Calculations on a complex of a substitutional N impurity at the O site and an In-site vacancy in InGaZnO₄ (P2/m) (alloy with ordered site occupancy) with r²SCAN yield a metastable (0/-1) defect level above the top of the valence band of 1.77 eV, a metastable (-1/-2) defect level above the top of the valence band of 1.53 eV and a metastable (-2/-3) defect level above the top of the valence band of 1.27 eV.

With HSE, we obtain for Zr on La's site next to interstitial H in hexagonal La2O3 (P-3m1) a metastable (-1/-2) defect level above the top of the valence band of 4.82 eV and a metastable (-1/-2) defect level below the bottom of the conduction band of 0.48 eV.

Calculations on the (11-20) surface of rhombohedral LaFeO3 (R-3c) (ending in 2 O over O, from the bulk band edges) with r2SCAN+U yield an EA of 3.16 eV.

Calculations on a substitutional F impurity at the O site in kieserite (MgSO₄·H₂O) (site 4e, (x, y, z) = (0, 0.88, 0.25), μ limit with the lowest defect E_form) with r2SCAN with HSE06 band edges yield a defect formation energy with EF halfway between the VBM and CBM of 1.88 eV.

Calculations on interstitial F in AlF3 (P4/nmm) with r2SCAN with HSE06 band edges yield a (+1/0) defect level above the top of the valence band of 1.38 eV, a (+1/0) defect level below the bottom of the conduction band of 8.64 eV, a (0/-1) defect level above the top of the valence band of 3.78 eV and a (0/-1) defect level below the bottom of the conduction band of 6.24 eV.

Calculations on a complex of a substitutional Zn impurity at the Al site and an Al-site vacancy in corundum (Al₂O₃) with HSE (remark: Zn_Al–v_Al can rearrange into a lower defect; v_Al can rearrange into a lower defect) yield a complex binding energy (> 0 is attractive) for Zn_Al⁻¹ + V_Al⁰ → (Zn_Al–V_Al)⁻¹ of 0.28 eV, a complex binding energy (> 0 is attractive) for Zn_Al⁻¹ + V_Al⁻¹ → (Zn_Al–V_Al)⁻² of -0.02 eV and a complex binding energy (> 0 is attractive) for Zn_Al⁻¹ + V_Al⁻² → (Zn_Al–V_Al)⁻³ of -0.35 eV.

Calculations on F on C's site next to P on Si's site in 4H-SiC (P63mc) with HSE yield a complex binding energy (> 0 is attractive) for p-type limit, EF = Ev of -1.57 eV, a complex binding energy (> 0 is attractive) for EF = Ev + Eg/2 of 0.37 eV, a complex binding energy (> 0 is attractive) for n-type limit, EF = Ec of 1.83 eV and a complex binding energy (> 0 is attractive) for neutral pair from neutral constituents of 1.95 eV.

With HSE, we obtain for Al on In's site next to C on O's site in bixbyite In2O3 (Ia-3) (remark: Al_In–C_O(+6) may not be converged) a total magnetic moment in charge state +6 of 0 Bohr magnetons.

Calculations on a complex of a substitutional Si impurity at the Ga site and a substitutional Te impurity at the P site in GaP with r²SCAN yield a complex binding energy (> 0 is attractive) for Si_Ga⁺¹ + Te_P⁺¹ → (Si_Ga–Te_P)⁺² of -0.53 eV.

With r²SCAN, we obtain for the random-alloy phase of Ca₀.₈₉₂Mg₀.₁₀₈O (Fm-3m) a mean nearest-neighbour Ca–O distance of 2.38 angstrom and a mean nearest-neighbour Mg–O distance of 2.28 angstrom.

With r2SCAN+rVV10, we obtain for CdSnAs₂ (001) (P-4m2) (a half-occupied layer of Cd termination above As) a change in distance of the outermost Cd atoms from the slab midplane on relaxation of -1.13 angstrom.

Calculations on As on N's site next to C on Ga's site in wurtzite GaN (P63mc) with r²SCAN (remark: As_N–C_Ga(+1) can rearrange into a lower defect; As_N–C_Ga can rearrange into a lower defect) yield a (+3/+1) defect level above the top of the valence band of -0.21 eV.